Simulation summary

compound, system, method, remark, Arrhenius activation energy of the reaction from the adsorbed state (250 °C) [eV], log10 of the rate constant of the reaction from the adsorbed state in s⁻¹ (250 °C), log10 of the reverse rate constant in s⁻¹ (250 °C), log10 of the reaction probability per collision (250 °C)
amorphous SiO2 with 4.1 OH per nm², "reaction O-H* + HfCl4 → O-HfCl3* + HCl at a full inhibitor layer of butyl(dimethylamino)dimethylsilane (bound by SiMe2(nBu)(NMe2) + H* → SiC6H15* + C2H7N; 2.1 per nm²), less one molecule per cell,, 1.45 nm² cell, gas at 10 Pa", transition-state theory on rev-vdW-DF2//r2SCAN+rVV10, not checked against measurements; one patch of a glass that a learned potential made; the slab has a lower form; with estimated vibrations, 0.52, 8.1, 10.0, -2.2